{"compound": "180° domain wall on the (100) plane of Pca2_1 HfO2", "system": "with the tetragonal pattern kept and the polar layers shifted by half a cell, at -2% biaxial strain across the polar axis", "method": "r²SCAN+rVV10", "average bond length of Hf in the domain interior [Å]": 2.125, "d_mean(Hf) at the domain wall [Å]": 2.131, "mean bond length lav of Hf at the top of the barrier to domain-wall motion [Å]": 2.135}
{"compound": "gaseous InMe3", "system": "name: trimethylindium (TMIn)", "method": "binary-encounter-Bethe (BEB) theory on Hartree-Fock orbitals with an ωB97M-V threshold", "remark": "not checked against measurements", "electron-impact ionisation rate coefficient for Maxwellian electrons at kT = 2 eV [m³/s]": 4.8e-16, "electron-impact ionisation rate coefficient for Maxwellian electrons at kT = 3 eV [m³/s]": 3.4e-15, "electron-impact ionisation rate coefficient for Maxwellian electrons at kT = 5 eV [m³/s]": 2e-14, "electron-impact ionisation rate coefficient for Maxwellian electrons at kT = 10 eV [m³/s]": 9.8e-14}
{"compound": "bare Si(100), with buckled dimers (p(2×2))", "system": "reaction AlMe3 → AlMe2* + Me* (dissociative adsorption), 1.18 nm² cell", "method": "r²SCAN+rVV10", "zero-point correction to the reaction energy (from the separated reactants to the product) [eV]": 0.09}
{"compound": "gaseous [InF3]2", "system": "name: indium trifluoride dimer", "method": "ωB97M-V without VV10//ωB97X-D3(BJ)", "remark": "not checked against measurements", "mean static electronic polarizability volume α′ [Å^3]": 8.64}